First-principles data

| formula | symmetry | system | functional | WF [eV] |
|---|---|---|---|---|
| hexagonal IrPd5 | P-6m2, no. 187 | (11-20) facet, 6.8 Å film | vdW-DF3-opt2 | 5.13 |